{"formula": "Mn₄Zn₅", "sg": "I4/mmm, no. 139", "xc": "DFT (r2SCAN)", "bulk modulus B0 [GPa]": 88}
{"formula": "Sr₂CoSnO₆", "sg": "P4/mmm, no. 123", "xc": "r2SCAN+U", "bulk modulus B0 [GPa]": 161}
{"formula": "C₁₂H₁₁IO₄", "sg": "P1̄, no. 2", "xc": "r2SCAN+rVV10", "bulk modulus B0 [GPa]": 12}
{"formula": "Cr₂CoP₃", "sg": "Pm, no. 6", "xc": "DFT (r2SCAN)", "bulk modulus B0 [GPa]": 126}
{"formula": "Cu₃AlTe₄", "sg": "I4̄2m, no. 121", "xc": "r2SCAN+rVV10", "bulk modulus B0 [GPa]": 62}
{"formula": "Zr₄FeAg", "sg": "P4/mcc, no. 124", "xc": "DFT (r2SCAN)", "bulk modulus B0 [GPa]": 100}
{"formula": "PdAu", "sg": "Pm3̄m, no. 221", "xc": "DFT (r2SCAN)", "bulk modulus B0 [GPa]": 166}
{"formula": "Sr2Cr3O8", "sg": "P-1", "xc": "r2SCAN+U", "bulk modulus B0 [GPa]": 130}
{"formula": "SrCaLaSbO6", "sg": "Pc", "xc": "DFT (r2SCAN)", "bulk modulus B0 [GPa]": 132}
{"formula": "Sr₈Ga₂Ge", "sg": "C2/m, no. 12", "xc": "DFT (r2SCAN)", "bulk modulus B0 [GPa]": 20}
{"formula": "Sr₄Ti₃IrO₁₂", "sg": "P4/m, no. 83", "xc": "DFT (r2SCAN)", "bulk modulus B0 [GPa]": 188}
{"formula": "La₃Ga₈Al₃", "sg": "Immm, no. 71", "xc": "DFT (r2SCAN)", "bulk modulus B0 [GPa]": 74}
{"formula": "Sr₂LaF₈", "sg": "Immm, no. 71", "xc": "DFT (r2SCAN)", "bulk modulus B0 [GPa]": 74}
{"formula": "PdCu7", "sg": "Fm-3m", "xc": "DFT (r2SCAN)", "bulk modulus B0 [GPa]": 166}
{"formula": "C₇H₇N₅O₂S", "sg": "P1̄, no. 2", "xc": "r2SCAN+rVV10", "bulk modulus B0 [GPa]": 13}
{"formula": "Ca₂RhPdP₂", "sg": "Pmc2₁, no. 26", "xc": "DFT (r2SCAN)", "bulk modulus B0 [GPa]": 92}